gas-phase dissociation MoCp → Mo + Cp by PBE0-D3(BJ)//ωB97X-D3(BJ) (remark: not checked against measurements) => bond dissociation energy at 0 K 2.21 eV
removal of CO from gaseous RhBr(CO) to leave RhBr by PBE0-D3(BJ)//ωB97X-D3(BJ) (remark: not checked against measurements) => bond dissociation energy at 0 K 2.00 eV